Computed values

Compound & System & Method & Remark & Shortest Sc–Al bond length between adsorbate and surface [Å] & Shortest O–Al bond length between adsorbate and surface [Å] & Shortest C–Al bond length between adsorbate and surface [Å] & Maximum C–C bond distance in the adsorbate [Å] & Longest scandium-oxygen bond length in the adsorbate [Å] & Longest carbon-oxygen bond length in the adsorbate [Å] \\
\hline
Sc(acac)3 adsorbed on Al/Sc-terminated Al3Sc(111) precovered with 15.3 Al per nm² & 2.03 nm² cell, acac: acetylacetonate & rev-vdW-DF2 & the surface itself rearranges; an adsorbed state may be short-lived & 3.29 & 1.87 & 2.11 & 1.52 & 2.26 & 1.48 \\